{"formula": "Zr3NiIr2ZnIn2", "sg": "Amm2", "xc": "r²SCAN", "average volume of zirconium atoms by Bader partitioning [Å³]": 13.9, "average volume of nickel atoms by Bader partitioning [Å³]": 15.7, "average volume of iridium atoms by Bader partitioning [Å³]": 24.6, "average volume of zinc atoms by Bader partitioning [Å³]": 14.7, "average volume of indium atoms by Bader partitioning [Å³]": 19.6}
{"formula": "Li3AuO3", "sg": "P42/mnm", "xc": "r²SCAN", "average volume of lithium atoms by Bader partitioning [Å³]": 3.0, "average volume of gold atoms by Bader partitioning [Å³]": 19.2, "average volume of oxygen atoms by Bader partitioning [Å³]": 15.2}
{"formula": "Sc2Ni5GaB2", "sg": "P4/mbm", "xc": "r²SCAN", "average volume of scandium atoms by Bader partitioning [Å³]": 9.7, "average volume of nickel atoms by Bader partitioning [Å³]": 12.9, "average volume of gallium atoms by Bader partitioning [Å³]": 14.2, "average volume of boron atoms by Bader partitioning [Å³]": 8.7}
{"formula": "Hf6CuC4", "sg": "Cmcm", "xc": "r²SCAN", "average volume of hafnium atoms by Bader partitioning [Å³]": 13.1, "average volume of copper atoms by Bader partitioning [Å³]": 21.8, "average volume of carbon atoms by Bader partitioning [Å³]": 14.2}
{"formula": "Mg3Au3Al2", "sg": "P63/mcm", "xc": "r²SCAN", "average volume of magnesium atoms by Bader partitioning [Å³]": 7.0, "average volume of gold atoms by Bader partitioning [Å³]": 34.3, "average volume of aluminum atoms by Bader partitioning [Å³]": 9.3}
{"formula": "FeCo6Si3", "sg": "P21/m", "xc": "r²SCAN", "average volume of iron atoms by Bader partitioning [Å³]": 10.2, "average volume of cobalt atoms by Bader partitioning [Å³]": 10.9, "average volume of silicon atoms by Bader partitioning [Å³]": 10.4}
{"formula": "Na2NiH6", "sg": "Fm-3m", "xc": "r²SCAN", "average volume of sodium atoms by Bader partitioning [Å³]": 9.1, "average volume of nickel atoms by Bader partitioning [Å³]": 11.6, "average volume of hydrogen atoms by Bader partitioning [Å³]": 9.5}
{"formula": "LaMgRh", "sg": "Pnma", "xc": "r²SCAN", "average volume of lanthanum atoms by Bader partitioning [Å³]": 23.5, "average volume of magnesium atoms by Bader partitioning [Å³]": 8.0, "average volume of rhodium atoms by Bader partitioning [Å³]": 36.1}